Calculated properties

the gas-phase dissociation SH(NEtMe) → SH + NEtMe by PBE0-D3(BJ)//ωB97X-D3(BJ) (remark: not checked against measurements) → dissociation energy at 0 K 2.42 eV
the gas-phase dissociation Ga(NCO) → Ga + NCO by ωB97M-V//ωB97X-D3(BJ) (remark: not checked against measurements) → dissociation energy at 0 K 4.60 eV
dissociation of Sn(O)H into SnO and H in the gas phase by B2GP-PLYP-D3(BJ)//ωB97X-D3(BJ) (remark: not checked against measurements) → dissociation energy at 0 K 0.36 eV
the gas-phase dissociation C6H5Br → Ph + Br, parent molecule: bromobenzene by CCSD(T)//ωB97X-D3(BJ) (remark: not checked against measurements) → dissociation energy at 0 K 3.47 eV
dissociation of TiF<sub>4</sub>(AsH<sub>3</sub>) into TiF<sub>3</sub>(AsH<sub>3</sub>) and F in the gas phase by B2GP-PLYP-D3(BJ)//ωB97X-D3(BJ) (remark: not checked against measurements) → dissociation energy at 0 K 5.52 eV
reaction SiH<sub>2</sub>(NSi<sub>2</sub>H<sub>6</sub>)(g) → SiH<sub>2</sub>(g) + NSi<sub>2</sub>H<sub>6</sub>(g) by CCSD(T)//ωB97X-D3(BJ) (remark: not checked against measurements) → dissociation energy at 0 K 3.75 eV
dissociation of GaCl<sub>2</sub>(PH<sub>3</sub>) into GaCl(PH<sub>3</sub>) and Cl in the gas phase by CCSD(T)//ωB97X-D3(BJ) (remark: not checked against measurements) → dissociation energy at 0 K 2.28 eV
the gas-phase dissociation RhCp(CO)(NMe3) → RhCp(CO) + NMe3 by PBE0-D3(BJ)//ωB97X-D3(BJ) (remark: not checked against measurements; a ground state's spin is unsure) → dissociation energy at 0 K 1.41 eV